DFT results

Crystal  Symmetry  System  Method  Theoretical band gap [eV]  experimental value
CoGe2  Cmce, orthorhombic  (100) plane strained biaxially by +1.5%  GGA-PBEsol  0.00  unstrained CoGe2 (phase not stated): band gap = 0 eV (metallic, no gap)